Computed values

Compound & Symmetry & Theory & Electronic DOS at the Fermi energy [per eV per atom] \\
\hline
tetragonal Ti-Ir-Cu compound Ti$_2$IrCu & P4/mmm, tetragonal & r²SCAN & 0.85 \\
orthorhombic Sc$_5$Sb$_4$Te & Immm, orthorhombic & r2SCAN+rVV10 & 0.25 \\
orthorhombic Er-Rh-Ga compound Er$_3$Rh$_3$Ga$_8$ & Immm, orthorhombic & r²SCAN & 0.51 \\
tetragonal lanthanum niobium nitride La$_4$NbN$_5$ & I4, tetragonal & r²SCAN & 0.33 \\
rhombohedral Mg-Pt-Zn compound Mg$_2$PtZn$_3$ & R$\bar{3}$m, rhombohedral & r²SCAN & 0.27 \\
orthorhombic hafnium nickel silicide Hf$_3$Ni$_2$Si$_3$ & Cmcm, orthorhombic & r²SCAN & 0.40 \\
orthorhombic ScPTe & Pmm2, orthorhombic & r2SCAN+rVV10 & 0.26 \\
tetragonal uranium nickel arsenide UNi$_2$As$_2$ & P4/nmm, tetragonal & r²SCAN & 0.52 \\
hexagonal Ag-Zn compound AgZn$_3$ & P6$_3$/mmc, hexagonal & r²SCAN & 0.21 \\
La3ZnSi2 & Pnma & r²SCAN & 0.47 \\
rhombohedral Ca-Rh-Ir-Ga compound CaRhIr$_2$Ga$_4$ & R$\bar{3}$m, rhombohedral & r²SCAN & 0.37 \\
tetragonal ZrTaMn$_2$Ir$_2$Al$_2$ & P$\bar{4}$m2, tetragonal & r²SCAN & 0.55 \\